{"formula": "electron-attachment-induced fragmentation of vapor-phase FeCl(CO)₃ into Fe(CO)₃⁻ and neutral Cl", "xc": "CCSD(T)//ωB97X-D3(BJ)", "remark": "not checked against measurements; some of this molecule's thresholds have a large triples correction; a ground state's spin is unsure; spin-contaminated", "thermochemical threshold at 0 K [eV]": 1.85}
{"formula": "gas-phase dissociative ionization e⁻ + MgCp2(NH3) → MgCp2⁺ + NH3 + 2 e⁻", "xc": "ωB97M-V//ωB97X-D3(BJ)", "remark": "not checked against measurements", "thermochemical threshold at 0 K [eV]": 8.36}